Task: estimate the rev-vdW-DF2 result for the reaction Zr(CH3)CpCl2* → ZrCpCl2* + CH3* on Al-terminated D023-ZrAl3(110).
Answer: Zr-C distance in the transition state (breaking bond) 3.31 Å, magnitude of the transition state's imaginary frequency (rigid slab) 57 cm-1, net Bader charge on the adsorbate in the transition state -1.12 e and zero-point correction to the forward barrier -0.01 eV